Calculated properties

With PBE0-D3(BJ)/SMD//B3LYP-D4, we obtain for the breaking of the silicon-silicon bond in Si(SiH<sub>3</sub>)<sub>2</sub>(OH)-SiH<sub>3</sub> (a molecular model of silicon) by NH<sub>3</sub> under aqueous conditions (microsolvated by 3 additional H2O, c(etchant) = 1 mol/L, direct path without an adduct) (remark: this method missed its lab check) a Δ‡G at 25 °C (greatest increase from the reactants or any preceding local minimum) of 121.5 kJ mol⁻¹ and a decadic logarithm of the Eyring–Polanyi rate per bond in s⁻¹ at 25 °C with etchant at 1 mol dm⁻³ of -8.5.
Calculations on the band of the symmetric Mo-F stretch of F bonded to three Mo (one mode per cell) at the reacting site before the step F* + H* → HF (earlier: HF dissociates at a bond to H) on clean Mo(110) (computational cell 1.1 nm² in area) with PBEsol (remark: such values missed their lab check in r2SCAN+rVV10) yield a band position (harmonic approximation) of 406 cm⁻¹.
Calculations on Al on Ga's site next to interstitial F in InGaZnO4 (P2/m) (with its cations ordered, in its lowest form at each charge) with HSE06 (remark: the supercell may bias an open shell's anisotropy; not checked against measurements) yield a rate of change of formation energy with (001) in-plane biaxial tensile strain at charge 0 of -192 meV/% and a strain derivative of the defect formation energy under uniaxial tension along [100], charge state 0 of -56 meV/%.
Calculations on polar o-HfO<sub>2</sub> co-doped with cation-site Y (6.25%) and anion-site F (3.12%) (stress-free boundary conditions, one quasirandom Hf<sub>30</sub>Y<sub>2</sub>O<sub>62</sub>F<sub>2</sub> simulation cell, whole-cell polarization switching that swaps polar and spacer layers) with HSE06 on r2SCAN+rVV10 geometries (remark: not checked against measurements; may be too low, as this method's own top may lie elsewhere; another path to the same state is lower) yield a barrier height for polarization switching of 60.7 meV per formula unit.
With DD-RSH-CAM, we obtain for Cu in an interstitial position in B-O<sub>5</sub>Ta<sub>2</sub> (C2/c) (remark: a further charge may be stable; a lower state may be missing; this method missed its lab check) an upper limit of the stable charge-state range of 3 e and a lower end of the stable charge-state range of 0.00 e.
With r²SCAN, we obtain for a freestanding 0.47-nm-diameter nanowire oriented along the [001] direction of NiSi (Pnma) (8-atom Ni<sub>4</sub>Si<sub>4</sub> repeat unit) (remark: magnetic here, unlike the bulk, perhaps spuriously) a maximum magnetic moment per atomic site of 0.55 Bohr magnetons, a lowest site magnetic moment (largest moment taken as positive) of 0.00 Bohr magnetons and a summed site magnetic moments Σm_i per 8-atom cell of 1.96 Bohr magnetons.
With r2SCAN with HSE06 band edges, we obtain for Ni in an interstitial position in Al<sub>3</sub>N<sub>4</sub>Y (Cm) (chemically ordered alloy) (remark: a lower state may be missing) a 0–0 transition energy for hole capture starting from charge state 0 of 1.90 eV, a Franck–Condon shift for hole capture at charge 0 of 0.61 eV, an average phonon energy for hole capture in charge state 0 of 59 meV, a classical barrier for nonradiative hole capture in charge state 0 of 0.68 eV and an emission linewidth at 300 K for hole capture by the 0 charge state of 0.49 eV.
Calculations on the reaction MoCl4* + H2 → MoHCl3* + HCl on OH-terminated a-HfO<sub>2</sub> (6.7 groups/nm²) with MoCl<sub>5</sub> dissociatively chemisorbed as MoCl<sub>4</sub>* + Cl* (1.19 nm² surface unit cell, gas-phase pressure of 10 Pa) with transition-state theory on HSE06-D3(BJ)//r2SCAN+rVV10 (remark: not checked against measurements; one patch of a glass that a learned potential made) yield a log10 of the net rate per site in s⁻¹ at 150 °C, for this reaction in the absence of competing ones of -11.1, a log10 of the net rate per site in s⁻¹ at 250 °C, for this reaction in the absence of competing ones of -8.4, a log10 of the net rate per site in s⁻¹ at 350 °C, for this reaction in the absence of competing ones of -6.6 and a log10 of the net rate per site in s⁻¹ at 450 °C, for this reaction in the absence of competing ones of -5.4.
Calculations on the gas-phase reaction SbH2Cl → SbH + HCl with ωB97M(2)//PBE0-D3(BJ) (remark: not checked against measurements) yield a 298 K reaction enthalpy of 146.2 kJ mol⁻¹.
Calculations on I-doped ZnO (P63mc, 2.78% of O sites substituted, 1.2×10²¹ cm⁻³) (neutral dopants in a periodic supercell, undoped r2SCAN lattice parameters, without SOC) with HSE06 on r2SCAN geometries (remark: not checked against measurements) yield a zone-folding-corrected Fermi velocity ratio v<sub>F</sub>(doped)/v<sub>F</sub>(undoped band) of 1.03, a spectral weight of the unfolded band at the Fermi surface of 93 %, a proportion of the band's wavefunction weight on I sites at E = E<sub>F</sub> of 1.7 % and a projection of the pristine host band onto the atom the dopant replaces, at the Fermi surface of 1.5 %.
Calculations on Ti migration by the interstitial mechanism in monoclinic ZrO2 (P21/c) (path: the lowest for long-range travel along one line, charge +4) with HSE06 (remark: not checked against measurements) yield a migration barrier of 2.18 eV.
With ωB97M-V//r2SCAN+rVV10, we obtain for the reaction O-H* + Mo(NtBu)2(NMe2)2 → O-Mo(NtBu)2(NMe2)* + HNMe2 (Mo(NtBu)2(NMe2)2 = bis(tert-butylimido)bis(dimethylamido)molybdenum) at a full inhibitor layer of ethanol (bound by EtOH + OH* → C2H5O* + H2O; 5.4 per nm²) on amorphous Al<sub>2</sub>O<sub>3</sub> with 7.2 OH/nm² (1.11 nm² of surface per supercell) (remark: not checked against measurements; a surface atom is drawn up, over an unknown barrier; an unconfirmed saddle; one patch of a glass that a learned potential made; the slab has a lower form) a transition-state energy referenced to the reactants at infinite separation of 1.73 eV and a ΔE<sub>TS</sub>, inhibited minus uninhibited surface, each at its best site of 2.97 eV.
With r2SCAN+rVV10, we obtain for a dangling bond of N3≡Ga• type near the SiO<sub>2</sub> interface with both polar faces of Al<sub>0.25</sub>Ga<sub>0.75</sub>N (0.6 Å into the Al0.25Ga0.75N from interface 1, the metal face, (0001), of Al0.25Ga0.75N against SiO2, total charge 0, reaction: Ga• + HF → Ga-F + H) (remark: one path at one site in one model; the released atom ends up bonded, not free; an end point may not be fully relaxed; the path dips below its end; not checked against measurements) an energy change of the reaction (products minus reactants) of -1.07 eV.
With PW6B95-D3(BJ)//ωB97X-D3(BJ), we obtain for the gas-phase proton-transfer reaction SiH<sub>2</sub>Cl<sub>2</sub> + HCOOH → SiH<sub>2</sub>ClOCHO + HCl a ΔH<sub>r</sub>(T = 298 K) of 7.1 kJ mol⁻¹.
Calculations on gaseous Mo(cyclo[CH2CHCHCHCHCHCH])(CO)2 with ωB97X-D3(BJ) yield a net dipole moment of 3.88 D.
With r2SCAN+rVV10, we obtain for TiO<sub>2</sub> anatase ((101) thin film, +3% in-plane biaxial strain, C2/m, in the ideal anatase cell setting) (remark: not checked against measurements) a cell parameter a of 3.701 Å, a lattice parameter b of 3.888 Å, a cell length c of 9.758 Å, a V<sub>cell</sub>/Z of 35.09 Å3 and a maximum absolute deviation of the lattice angles α, β, γ from 90° of 2.0 deg.
Calculations on a Zn atom (bonded to 4 O; to 5 O without the defect; 2.93 Å from the defect) at an O vacancy (charge 0; the missing O was bonded to 1 In and 3 Zn; nearest metals In at 1.5 Å, Zn at 1.5 Å, Zn at 2.4 Å, Zn at 2.9 Å and In at 3.5 Å) in amorphous In-Ga-Zn oxide (In:Ga:Zn = 5:1:6) with r²SCAN (remark: such values missed their lab check; a learned potential made the glass; it may ionize in a larger cell) yield a QCC C_Q for Zn-67 of -32.1 MHz and an asymmetry η<sub>Q</sub> of the quadrupole coupling tensor of 0.56.
Calculations on the reaction GeH4(g) → GeH3* + H* (dissociative adsorption) at the two atoms of one dimer (bare Si and bare Si) on clean Si(001)-2×1, with one C atom just under the site (2.36 nm² cell) with r2SCAN+rVV10 (remark: not checked against measurements) yield an E<sub>ads</sub> before reaction (negative = bound) of -0.40 eV and a ΔE<sub>rxn</sub> from the separated reactants to the product of -2.55 eV.
Calculations on the aqueous cleavage of the Ge-H bond of GeH(GeH3)2-H (a cluster model of germanium) by OH⁻ (2 further explicit waters, etchant at 1 mol/L, an alternative to the lowest path found, direct path with no adduct) with PBE0-D3(BJ)/SMD//B3LYP-D4 (remark: this method missed its lab check; ωB97M-V's barriers for Ge and SiGe are far above those from measured etch rates) yield a Δ‡G at 25 °C (greatest increase from the reactants or any preceding local minimum) of 117.8 kJ mol⁻¹.
Calculations on gaseous Ir(OMe) (name: methoxoiridium) with PBE0-D3(BJ)//ωB97X-D3(BJ) (remark: not checked against measurements; a ground state's spin is unsure; not a one-electron transition, so may not be a spectrum's first strong band) yield an E(neutral) − E(anion) at the anion's equilibrium geometry of 1.40 eV.
With LC-ωPBE-D3(BJ)/SMD//B3LYP-D4, we obtain for the aqueous reaction in which H<sub>2</sub>O<sub>2</sub> oxidizes Si(OH)<sub>3</sub>-H at its Si–H bond (reactants plus 3 explicit H2O, etchant conc. 1 M, multistep oxidative route) (remark: this method missed its lab check) a Gibbs free energy of the reactant complex relative to the separated reactants at 25 °C of 21.2 kJ mol⁻¹, a free energy of TS1 (Si–O formation with H transfer) relative to the isolated reactants at 25 °C of 78.8 kJ mol⁻¹, a relative Gibbs energy of the intermediate adduct (25 °C, separated reactants taken as zero) of 75.5 kJ mol⁻¹, a TS2 free energy relative to the sum of the isolated reactants (H-O forms as Si-H and O-O break with H transfer, T = 25 °C) of 145.6 kJ mol⁻¹ and a product-complex free energy at 25 °C, referenced to the free reactants of -434.2 kJ mol⁻¹.
Calculations on the etch reaction Cu(s) + HCl(g) + PEt3(g) → CuCl(PEt3)(g) + 0.5 H2(g) of Cu(s) (Fm-3m) with rev-vdW-DF2//r2SCAN+rVV10 (remark: only r2SCAN+rVV10 has a lab check's verdict) yield a net reaction energy per atom removed of -0.39 eV.
With ωB97M(2) with measured sublimation enthalpies, we obtain for the reaction Ir(cod)Cp(g) + 13 HCOOH(g) → Ir(s) + 26 CO(g) + 43/2 H2(g) (cod: 1,5-cyclooctadiene) (remark: the same calculation in ωB97M-V missed its lab check) a Δ<sub>r</sub>H(298 K) of 20.17 eV.
With CCSD(T)//ωB97X-D3(BJ), we obtain for gaseous Hf(NMe2)2 (name: bis(dimethylamido)hafnium) (remark: not checked against measurements) a vertical ionization potential of 6.10 eV and an adiabatic ionization potential of 5.95 eV.
Calculations on wurtzite GaN alloyed with Sc at 50% of the cation sites ((0001) film, equibiaxial strain +3%, one SQS realization (Ga<sub>24</sub>Sc<sub>24</sub>N<sub>48</sub>), lowest unconstrained path found for polarization switching in 48 f.u.) with r2SCAN+rVV10 yield a transition-state volume per cation of 24.90 Å3, a c/a ratio at the transition state of 1.359 and a theoretical band-gap energy (at the transition state) of 1.88 eV.
With r²SCAN, we obtain for polar orthorhombic (Pca21) HfO2 with Ba on 3.12% of the cation sites and compensating vacancies on 1.56% of the O sites ((001) film at 0% biaxial strain, one quasi-random Hf31BaO63 cell) (remark: not checked against measurements) a unit-cell parameter a of 5.269 Å, a lattice constant b of 5.033 Å and a c-axis length of 5.087 Å.
Calculations on CCO/Ru(0001) with RPBE//rev-vdW-DF2 (remark: the same calculation in rev-vdW-DF2 missed its lab check) yield a reaction energy to form it from the gases CH<sub>4</sub>, H<sub>2</sub>O and H<sub>2</sub> of 3.12 eV.
Calculations on the gas-phase reaction ZrF4(NH3) → ZrF4 + NH3 with a collision-limit estimate on ωB97M-V//PBE0-D3(BJ) (remark: not checked against measurements) yield a log10 of the upper limit to the high-pressure-limit rate constant (s⁻¹) at 200 °C of 6.4, a log10 of the upper limit to the high-pressure-limit rate constant (s⁻¹) at 300 °C of 8.2 and a log10 of the upper limit to the high-pressure-limit rate constant (s⁻¹) at 400 °C of 9.4.
Calculations on an In atom (neighbours O at 2.12, 2.13, 2.15, 2.22 and 2.26 Å; H at 1.83 Å; nearest metal Ga at 3.06 Å; 1.83 Å from the defect) at interstitial H (charge -1; as H on metal; nearest metals In at 1.8 Å, Ga at 2.3 Å, Ga at 2.9 Å, In at 3.0 Å and Ga at 3.2 Å) in amorphous In-Ga-O with In:Ga = 1:1 with r²SCAN (remark: such values missed their lab check, which had only other elements; a learned potential made the glass; usually not the lowest form at this charge) yield a C_Q(¹¹⁵In) of -174 MHz and an asymmetry η<sub>Q</sub> of the quadrupole coupling tensor of 0.41.
With scalar-relativistic ωB97M-V, we obtain for an isolated B⁰–Co⁰ atom pair (energy: CM frame, scattering: classical, potential: repulsive part, state: lowest found) (remark: not checked against measurements) a diffusion cross section at 100 eV of 1.70 Å², a diffusion cross section at 300 eV of 0.984 Å², a diffusion cross section at 1000 eV of 0.436 Å² and a diffusion cross section at 3000 eV of 0.177 Å².
Calculations on (Ta, N) co-doped anatase TiO<sub>2</sub> (1 Ta_Ti + 1 N_O in 8 f.u.) (most stable ordering identified (Cm), optimized at zero stress) with HSE06 on r2SCAN+rVV10 geometries (remark: not checked against measurements) yield a theoretical band-gap energy of 2.76 eV.
With ωB97M(2) with measured sublimation enthalpies and rev-vdW-DF2's formation energy of the solid, we obtain for the reaction Cu(hfac)2(g) + 2 Al(CH3CH(CH2)CH3)3(g) → CuAl2(s) + 3/2 CF3CHCHC(CF3)O(g) + 6 CH3C(CH2)CH3(g) + HCHO(g) + 3/2 CO(g) + 3 HF(g) (hfac: hexafluoroacetylacetonate) (remark: the same calculation in ωB97M-V missed its lab check) a Δ<sub>r</sub>H(298 K) of 3.15 eV.